HSE06 ΔSCF on r2SCAN+rVV10 geometries gives a Hf atom (bonded to 4 N, and to F of the surface) of intact adsorbed Hf(NMe2)4 on amorphous HfO2 with 6.7 F per nm² (coverage 0.84 per nm²) (remark: its lab check passed, but had no case like this; one small patch, and a learned potential made the glass; the surface is metastable, as it has a lower form; its calibration, in a metal, may not carry over; less sure for a transition metal in a compound) a Hf 4f7/2 binding energy (referenced to the vacuum level of the adsorbate-free surface, calibrated to one measured line) of 21.70 eV.